Calculated properties

Formula	Symmetry	Theory	Remark	Result
intermetallic TcCoIn	I4mm	DFT (r2SCAN)	-	largest atomic moment 1.10 μB; magnetisation 0.334 T; size of the spin polarisation at Fermi level 28 %; lead of parallel spins over the best other order 28 meV per magnetic atom
film of P-3m1 MgAl2C2(0001) on Pn-3m Cu2O(111)	-	r2SCAN+rVV10	-	work of separation 2.06 J/m²; shortest distance across 1.82 Å; interface dipole -0.932 eV
Amm2 BaTiO3(010) on I-42d ZnSiAs2(110)	-	r2SCAN+rVV10	-	work of separation 1.35 J/m²; shortest distance across 1.69 Å; interface dipole -1.68 eV
X2 oxyorthosilicate-structured Y2SiO5(001) covered by Cu(111)	-	r2SCAN+rVV10	this method failed a lab check: a work of adhesion's change between two substrates	work of separation 0.910 J/m²; work of adhesion (at most twice the metal's surface energy) 0.912 J/m²; contact angle 121 degrees
TiN(100)/monolayer ZrNCl	-	r2SCAN+rVV10	-	unrelaxed work of separation 0.799 J/m²; spacing 2.77 Å; work function of the contact 2.90 eV; change of vacuum level on adding the sheet 1.72 eV
Fm-3m Pb(110) on Fm-3m NiO(100)	-	r2SCAN+rVV10 with HSE06 band edges	this method failed a lab check: a barrier's change between two metals on one substrate	electron barrier 2.57 eV; hole barrier 2.06 eV
film of Cmcm VB(010) on F-43m AlSb(110)	-	r2SCAN+rVV10	this method failed a lab check: work of separation	work of separation 2.91 J/m²
NiSi2 on Ge(110)	-	r2SCAN with HSE06 band edges	-	electron barrier 0.478 eV; hole barrier 0.175 eV
beta-ZnC2O4	-	r2SCAN+rVV10	-	volume 10.1 Å³/atom
I4/mmm Ba2SnO4(001)/Pnma Sb2Se3(101) heterojunction	-	r2SCAN+rVV10 with HSE06 band edges	-	valence offset (film less substrate) 0.242 eV; conduction offset (film less substrate) 3.32 eV
MoxW1−xS2 (x = 0.25)/PtSeS vdW heterojunction	-	HSE06 with r2SCAN's spin-orbit shift	-	theoretical lower sheet's gap 2.11 eV; theoretical upper sheet's gap 2.05 eV
P21/c Ca3WO6(10-1) on Fd-3m Ge(110), fit 2	-	r2SCAN+rVV10	-	work of separation 1.29 J/m²; shortest distance across 1.88 Å; interface dipole -1.44 eV
film of P2_13 CoSi(111) on R3m MoS2(0001)	-	r2SCAN+rVV10	-	shortest distance across 2.21 Å; interface dipole -0.134 eV
interface of InAs with InxGa1−xAs (x = 0.8125), coherently strained to (001)-oriented GaSb	-	HSE06 + SOC	-	electron barrier from the first layer into the second 0.0204 eV; hole barrier from the first layer into the second -0.0616 eV; theoretical first layer's gap 0.263 eV; theoretical second layer's gap 0.221 eV
BeSiSb2	I-42d	r2SCAN+rVV10	-	net magnetic moment 0.00 μB/atom
X1 oxyorthosilicate-structured La2SiO5(100) covered by Au(111)	-	r2SCAN+rVV10	-	spacing 2.61 Å
film of Im-3m W(110) on P2_1/m TaS3(10-1)	-	r2SCAN+rVV10	-	work of separation 1.78 J/m²; shortest distance across 2.31 Å; contact potential 0.209 eV
film of Cmc2_1 Sr2Nb2O7(010) on Fm-3m RbH(100)	-	r2SCAN+rVV10	-	work of separation 0.381 J/m²; shortest distance across 2.51 Å; interface dipole 0.909 eV
Mg(OH)2/GeS vdW heterojunction	-	HSE06 with r2SCAN's spin-orbit shift	-	theoretical lower sheet's gap 2.38 eV; theoretical upper sheet's gap 4.69 eV
Pnma YScO3(110)/Pnnm FeP2(001) heterojunction, lattice match 2	-	r2SCAN+rVV10 with HSE06 band edges	-	valence offset (film less substrate) -2.85 eV; conduction offset (film less substrate) 1.84 eV
Fm-3m ZrO2(111) on P63/mmc WS2(0001)	-	r2SCAN+rVV10 with HSE06 band edges	-	valence offset (film less substrate) -2.23 eV; conduction offset (film less substrate) 1.26 eV
Ga on ZnS(110)	-	r2SCAN with HSE06 band edges	this method failed a lab check: a barrier's change between two contacts on one III–V crystal; this method failed a lab check: a barrier's change between two nitrides or other such compounds on Si or Ge	electron barrier 1.00 eV; hole barrier 2.36 eV
R3m GeTe(11-20)/P3_221 SiO2(01-11) heterojunction	-	r2SCAN+rVV10 with HSE06 band edges	-	valence offset (film less substrate) 4.23 eV; conduction offset (film less substrate) -2.93 eV
film of Im-3m Nb(110) on R-3m Sb2Te2Se(0001)	-	r2SCAN+rVV10	-	shortest distance across 2.71 Å; interface dipole 0.548 eV
film of P6_3/mmc Re(0001) on P-62m CaAgP(10-10)	-	r2SCAN+rVV10	this method failed a lab check: work of separation	work of separation 2.87 J/m²
film of Fm-3m Al(110) on P6_3/mmc CaIn2P2(0001), lattice match 2	-	r2SCAN+rVV10	this method failed a lab check: work of separation	work of separation 1.52 J/m²
film of C2/m Sr2Ru3O10(110) on P-4m2 InGaSb2(100) [zincblende (110)]	-	r2SCAN+rVV10	-	shortest distance across 1.78 Å; interface dipole 0.434 eV
R-3m CuAlO2(01-12)/C2/m Ga2O3(100) heterojunction	-	r2SCAN+rVV10 with HSE06 band edges	-	valence offset (film less substrate) 3.04 eV; conduction offset (film less substrate) 2.37 eV
Pnma PtGe(011) on P63/mmc Mg(0001)	-	r2SCAN+rVV10	-	work of separation 1.73 J/m²; shortest distance across 2.58 Å; contact potential 1.00 eV
double-layer YTe3	-	r2SCAN+rVV10	-	normal stiffness 53.3 GPa/nm; shear stiffness 14.5 GPa/nm; gap between the layers' outermost nuclei 3.73 Å
P6_3/mmc Co(0001) contact to P6_3/m Sr3GaN3(0001)	-	r2SCAN+rVV10 with HSE06 band edges	this method failed a lab check: a barrier's change between two metals on one substrate	electron barrier -0.502 eV; hole barrier 1.92 eV
double-layer CrCu2S4	-	r2SCAN+rVV10	this method failed a lab check: work of separation	work of separation 0.327 J/m²